the P21/c monoclinic phase of Hf0.75Zr0.25O2 with Gd dopants at 6.25% of cation sites and charge-neutralizing O vacancies at 1.56% of sites (stress-free, Hf23Zr7Gd2O63 SQS supercell, one configuration) was studied in r²SCAN+rVV10, where its mean Bader charge of Gd equals 2.20 e, its mean Bader charge of Hf equals 2.72 e, its mean Bader charge of Zr equals 2.68 e and its mean Bader charge of O equals -1.36 e.